We ran r²SCAN on TmYb2(BO3)2 (space group C2/m) and found that its enthalpy of formation is -3.0 eV per atom.

When UP2O8I (space group C2/m) is calculated with r²SCAN, the enthalpy of formation is -2.4 eV per atom.

We ran r2SCAN+U on NiPtO4 (nickel platinum oxide) (space group I41md) and found that its enthalpy of formation is -0.7 eV per atom.

We ran r²SCAN on K3NpO4 (potassium neptunium oxide) (space group P2/c) and found that its enthalpy of formation is -2.5 eV per atom.

We ran r²SCAN on PdGaO2 (palladium gallium oxide) (space group R-3m) and found that its enthalpy of formation is -1.4 eV per atom.

We ran r2SCAN+rVV10 on C14H8N2O2 (space group P21/c) and found that its enthalpy of formation is -0.1 eV per atom.

We ran r²SCAN on PtAl4B (platinum aluminum boride) (space group I41/amd) and found that its enthalpy of formation is -0.5 eV per atom.

We ran r²SCAN on ScNi2Si (scandium nickel silicide) (space group P63/mmc) and found that its enthalpy of formation is -0.8 eV per atom.

When Fe3CoAl4 intermetallic (space group P4/mmm) is calculated with r²SCAN, the enthalpy of formation is -0.3 eV per atom.

We ran r²SCAN on HfNi4Ag intermetallic (space group F-43m) and found that its enthalpy of formation is -0.3 eV per atom.

We ran r2SCAN+rVV10 on Rb2YPuSe4 (rubidium yttrium plutonium selenide) (space group P2/m) and found that its enthalpy of formation is -1.9 eV per atom.

When Yb(CO3)(OH) (space group P212121) is calculated with r²SCAN, the enthalpy of formation is -2.2 eV per atom.

When Rb4PtP2 (rubidium platinum phosphide) (space group R-3m) is calculated with r2SCAN+rVV10, the enthalpy of formation is -0.5 eV per atom.

When NbNi8 intermetallic (space group I4/mmm) is calculated with r²SCAN, the enthalpy of formation is -0.1 eV per atom.

We ran r2SCAN+rVV10 on HgGeS (space group P3m1) and found that its enthalpy of formation is -0.1 eV per atom.

When TmAgPb (space group P-62m) is calculated with r²SCAN, the enthalpy of formation is -0.4 eV per atom.

We ran r²SCAN on Eu2AgGa7 intermetallic (space group P-4m2) and found that its enthalpy of formation is -0.5 eV per atom.

We ran r²SCAN on RbSbS2O8 (space group R32) and found that its enthalpy of formation is -1.6 eV per atom.

When CuNiI4 (copper nickel iodide) (space group C2) is calculated with r2SCAN+U+rVV10, the enthalpy of formation is -0.1 eV per atom.

We ran r²SCAN on YScPd2Bi2 intermetallic (space group Pm) and found that its enthalpy of formation is -1.0 eV per atom.

We ran r²SCAN on Sc5MgZr4 intermetallic (space group P4/mmm) and found that its enthalpy of formation is 0.0 eV per atom.

We ran r²SCAN on Ba3RhZn3 (space group C2/m) and found that its enthalpy of formation is -0.3 eV per atom.

When Yb2(C3H2O6)3·6H2O (space group R32) is calculated with r2SCAN+rVV10, the enthalpy of formation is -1.3 eV per atom.

When HfNi5P (hafnium nickel phosphide) (space group P4/mmm) is calculated with r²SCAN, the enthalpy of formation is -0.5 eV per atom.